conversion of the ring species cyclo[CH2CH2CH2CH2CH2CH2]* to cyclo[CH2CH2CH2CH2CH2CH]* with release of H* onto Ru(10-15)
functional: r²SCAN+rVV10//rev-vdW-DF2
remark: the same calculation in rev-vdW-DF2 missed its lab check
activation energy from the adsorbed reactant: 0.38 eV
ETS relative to the gas-phase reactant: -0.68 eV

surface reaction MoO2I2_ads → MoOI2_ads + O_ads on single-crystal Mo(110)
functional: r²SCAN+rVV10//rev-vdW-DF2
remark: the same calculation in rev-vdW-DF2 missed its lab check; it probably has a faster way to split
activation energy from the adsorbed reactant: 0.45 eV
ETS relative to the gas-phase reactant: -6.55 eV

the reaction CF2C(O)CC(CF3)O* → CC(CF3)O* + CF2CO* on Rh(211)
functional: rev-vdW-DF2
remark: this method missed its lab check
activation energy from the adsorbed reactant: 0.94 eV